Calculated properties

1. thermal ALD of TiN on N/Ti-terminated TiN(100) from Ti(N(CH3)2)2Cl2, then (CH3)3CNH2, doses: 10 Pa for 2 s then 100 Pa for 10 s, with 5 s purges: a mean-field microkinetic model on optB88-vdW//rev-vdW-DF2 (worse than guessing on published processes) (remark: this model missed its lab check; the model lacks some of a nitride's states, so a lack of growth may be false; growth from the precursor alone may be false; the model has no sink for the precursor's carbon, so any that stays limits growth; no growth of TiN, with solid C favoured; that may be false, as this functional puts deposition too far uphill) net GPC (N, 300 °C) 0.00 atoms/nm², net GPC (Ti, 300 °C) 0.00 atoms/nm²